Calculated properties

r²SCAN run on FeRuRhSi [F-43m] finished: ε1 at 633 nm = 18, optical dielectric constant (imaginary part, 633 nm) = 23
r²SCAN run on BaY4Al5 [P4/mmm] finished: ε1 at 633 nm = -2.3, optical dielectric constant (imaginary part, 633 nm) = 27